According to r2SCAN+rVV10, ZnInGaSe₄ (I4̄) has an E_f of -0.7 eV atom⁻¹.